First-principles data

A surface Mo atom (bonded to 10 Mo, and to C of the adsorbate; level with the adsorbate-free surface's top heavy atom) beside intact adsorbed CO on adsorbate-free Mo(110) (surface coverage 0.89 nm⁻²) was studied in r2SCAN ΔSCF on r2SCAN+rVV10 geometries, where its binding energy of the Mo 3d5/2 photoemission line (zero at the Fermi level, calibrated using one measured line) equals 227.78 eV, its Mo 3d5/2 core-level shift with respect to the substrate line equals -0.11 eV, its Mo 3d5/2 BE shift from the substrate line (initial-state part only) equals -0.08 eV and its relaxation contribution to the Mo 3d5/2 chemical shift with respect to the substrate peak equals -0.03 eV.